Simulation summary

- ε-Fe₃C: SevenNet-l3i5 (machine-learned potential) formation enthalpy -0.05 eV atom⁻¹; vs lab value: Fe3C (orthorhombic, Pnma): formation enthalpy = 5.98 kcal/mol (298 K)
- WPt4 (space group I4/m): PBEsol formation enthalpy -0.29 eV atom⁻¹